Computed values

[r2SCAN] Ge2Rh2Y (I4/mmm): max. phonon frequency = 281 cm^-1, mean vibrational frequency = 170 cm^-1, Debye temperature from the first moment of the phonon density of states = 326 K, max. phononic bandgap width = 31 cm^-1, zero-point energy = 31.6 meV atom⁻¹, specific heat cv at 298 K = 0.266 J g⁻¹ K⁻¹
[r2SCAN+rVV10] C3H9AlO9 (R-3): max. phonon frequency = 3230 cm^-1, frequency of the uppermost LO branch as q → 0 = 3229 cm^-1, mean vibrational frequency = 1024 cm^-1, Debye temperature from the first moment of the phonon density of states = 1964 K, max. phononic bandgap width = 1263 cm^-1, zero-point energy = 190.4 meV atom⁻¹
[r2SCAN+rVV10] SrCaMgAs2 (Cmc21): max. phonon frequency = 327 cm^-1, frequency of the uppermost LO branch as q → 0 = 322 cm^-1, mean vibrational frequency = 162 cm^-1, Debye temperature from the first moment of the phonon density of states = 311 K, max. phononic bandgap width = 6 cm^-1, zero-point energy = 30.1 meV atom⁻¹
[r2SCAN+rVV10] CuS2O5 (C2/c): max. phonon frequency = 1123 cm^-1, frequency of the uppermost LO branch as q → 0 = 1120 cm^-1, mean vibrational frequency = 429 cm^-1, Debye temperature from the first moment of the phonon density of states = 822 K, max. phononic bandgap width = 335 cm^-1, zero-point energy = 79.7 meV atom⁻¹
[r2SCAN+U] YCrTiO5 (Pbam): max. phonon frequency = 886 cm^-1, mean vibrational frequency = 388 cm^-1, Debye temperature from the first moment of the phonon density of states = 745 K, max. phononic bandgap width = 42 cm^-1, zero-point energy = 72.2 meV atom⁻¹, specific heat cv at 298 K = 0.548 J g⁻¹ K⁻¹
[r2SCAN] Al2InN3 (Cmc2_1): max. phonon frequency = 845 cm^-1, frequency of the uppermost LO branch as q → 0 = 845 cm^-1, mean vibrational frequency = 463 cm^-1, Debye temperature from the first moment of the phonon density of states = 889 K, max. phononic bandgap width = 37 cm^-1, zero-point energy = 86.2 meV atom⁻¹
[r2SCAN] L21 Co2FeGe: max. phonon frequency = 291 cm^-1, mean vibrational frequency = 211 cm^-1, Debye temperature from the first moment of the phonon density of states = 404 K, max. phononic bandgap width = 0 cm^-1, zero-point energy = 39.2 meV atom⁻¹, specific heat cv at 298 K = 0.370 J g⁻¹ K⁻¹
[r2SCAN+rVV10] Ca3BiN (P63/mmc): max. phonon frequency = 608 cm^-1, mean vibrational frequency = 213 cm^-1, Debye temperature from the first moment of the phonon density of states = 408 K, max. phononic bandgap width = 10 cm^-1, zero-point energy = 39.5 meV atom⁻¹, specific heat cv at 298 K = 0.325 J g⁻¹ K⁻¹
[r2SCAN] AgS2Sc (C2/m): max. phonon frequency = 395 cm^-1, frequency of the uppermost LO branch as q → 0 = 394 cm^-1, mean vibrational frequency = 189 cm^-1, Debye temperature from the first moment of the phonon density of states = 362 K, max. phononic bandgap width = 0 cm^-1, zero-point energy = 35.1 meV atom⁻¹
[r2SCAN+rVV10] Al2Si4O10(O2) (P-1): max. phonon frequency = 1221 cm^-1, frequency of the uppermost LO branch as q → 0 = 1221 cm^-1, mean vibrational frequency = 544 cm^-1, Debye temperature from the first moment of the phonon density of states = 1044 K, max. phononic bandgap width = 0 cm^-1, zero-point energy = 101.2 meV atom⁻¹
[r2SCAN] Ba3MgPt2O9 (P-3m1) (remark: may be too low, without LO-TO splitting): max. phonon frequency = 712 cm^-1
[r2SCAN+rVV10] Ba4GeI4 (C2/m): max. phonon frequency = 163 cm^-1, frequency of the uppermost LO branch as q → 0 = 163 cm^-1, mean vibrational frequency = 75 cm^-1, Debye temperature from the first moment of the phonon density of states = 144 K, max. phononic bandgap width = 0 cm^-1, zero-point energy = 13.9 meV atom⁻¹
[r2SCAN] YbNiSi2 (Cmcm): max. phonon frequency = 437 cm^-1, mean vibrational frequency = 222 cm^-1, Debye temperature from the first moment of the phonon density of states = 425 K, max. phononic bandgap width = 41 cm^-1, zero-point energy = 41.2 meV atom⁻¹, specific heat cv at 298 K = 0.310 J g⁻¹ K⁻¹
[r2SCAN] Ca8N4Se (F-43m): max. phonon frequency = 482 cm^-1, mean vibrational frequency = 236 cm^-1, Debye temperature from the first moment of the phonon density of states = 452 K, max. phononic bandgap width = 15 cm^-1, zero-point energy = 43.8 meV atom⁻¹, specific heat cv at 298 K = 0.629 J g⁻¹ K⁻¹
[r2SCAN] CrB-type scandium monosilicide (Cmcm): max. phonon frequency = 399 cm^-1, mean vibrational frequency = 255 cm^-1, Debye temperature from the first moment of the phonon density of states = 489 K, max. phononic bandgap width = 0 cm^-1, zero-point energy = 47.4 meV atom⁻¹, specific heat cv at 298 K = 0.598 J g⁻¹ K⁻¹
[r2SCAN] Al2F2O4Sn (Pnma): max. phonon frequency = 873 cm^-1, frequency of the uppermost LO branch as q → 0 = 873 cm^-1, mean vibrational frequency = 419 cm^-1, Debye temperature from the first moment of the phonon density of states = 804 K, max. phononic bandgap width = 0 cm^-1, zero-point energy = 77.9 meV atom⁻¹
[r2SCAN] B6BrCs3H12Se4 (P6_3mc): max. phonon frequency = 2550 cm^-1, frequency of the uppermost LO branch as q → 0 = 2550 cm^-1, mean vibrational frequency = 795 cm^-1, Debye temperature from the first moment of the phonon density of states = 1525 K, max. phononic bandgap width = 1320 cm^-1, zero-point energy = 147.8 meV atom⁻¹
[r2SCAN+U] CoO7P2Zn (P2_1/c): max. phonon frequency = 1236 cm^-1, frequency of the uppermost LO branch as q → 0 = 1233 cm^-1, mean vibrational frequency = 486 cm^-1, Debye temperature from the first moment of the phonon density of states = 931 K, max. phononic bandgap width = 188 cm^-1, zero-point energy = 90.3 meV atom⁻¹
[r2SCAN] ClGdO3Se (Pnma): max. phonon frequency = 897 cm^-1, frequency of the uppermost LO branch as q → 0 = 897 cm^-1, mean vibrational frequency = 297 cm^-1, Debye temperature from the first moment of the phonon density of states = 569 K, max. phononic bandgap width = 106 cm^-1, zero-point energy = 55.2 meV atom⁻¹
[r2SCAN+rVV10] Zn3In2Se6 (R3): max. phonon frequency = 251 cm^-1, frequency of the uppermost LO branch as q → 0 = 251 cm^-1, mean vibrational frequency = 145 cm^-1, Debye temperature from the first moment of the phonon density of states = 277 K, max. phononic bandgap width = 19 cm^-1, zero-point energy = 26.9 meV atom⁻¹
[r2SCAN+U] Al2AsMnO8 (Cmmm) (remark: may be too low, without LO-TO splitting): max. phonon frequency = 807 cm^-1
[r2SCAN+U] Co3F8Zn (C222): max. phonon frequency = 501 cm^-1, frequency of the uppermost LO branch as q → 0 = 501 cm^-1, mean vibrational frequency = 265 cm^-1, Debye temperature from the first moment of the phonon density of states = 508 K, max. phononic bandgap width = 0 cm^-1, zero-point energy = 49.2 meV atom⁻¹
[r2SCAN] CaMg3O4 (Pmmm): max. phonon frequency = 701 cm^-1, frequency of the uppermost LO branch as q → 0 = 701 cm^-1, mean vibrational frequency = 355 cm^-1, Debye temperature from the first moment of the phonon density of states = 681 K, max. phononic bandgap width = 0 cm^-1, zero-point energy = 66.0 meV atom⁻¹
[r2SCAN+U] SmCrO3 (Pnma): max. phonon frequency = 715 cm^-1, mean vibrational frequency = 358 cm^-1, Debye temperature from the first moment of the phonon density of states = 686 K, max. phononic bandgap width = 94 cm^-1, zero-point energy = 66.5 meV atom⁻¹, specific heat cv at 298 K = 0.382 J g⁻¹ K⁻¹